Calculated properties

With DFT-HSE06, we obtain for monoclinic Li7Zn4InSi4S16 (P2) a calculated band gap Eg of 0.97 eV.
With DFT-r2SCAN, we obtain for the (01-12) rhombohedral Sc2(CN2)3 surface (R-3c) a surface energy γ of 0.55 J/m².
Calculations on trigonal Bi2Re3O12 (P-3m1) with DFT-r2SCAN yield a mean atomic volume of 17.2 Å³/atom.
Calculations on monoclinic Sr19SiO20 (P21) with DFT-r2SCAN yield a mean atomic volume of 17.2 Å³/atom.
With DFT-r2SCAN, we obtain for rhombohedral Hf8In2Al2N5 (R-3m) a net spin moment of 0.00 μ_B/atom.
With DFT-HSE06, we obtain for B13C3N12 (P-3m1) a calculated band gap Eg of 1.61 eV.
With DFT-r2SCAN, we obtain for orthorhombic Ti2CoPd5 (Pmmm) a net spin moment of 0.08 μ_B/atom.
With DFT-r2SCAN, we obtain for tetragonal Zr2Ag2Al (P4mm) a shear elastic modulus of 37 GPa and a Young's modulus of elasticity of 100 GPa.